crystal & symmetry & system & method & O-S bond distance at the defect site [Å] & total spin moment m_spin [μ_B] \\
\hline
β-gallium(III) oxide & C2/m, #12 & O_i-S_O complex, charge 0, at a 3-fold site of O, Cs symmetry & r²SCAN & 1.549 & 0 \\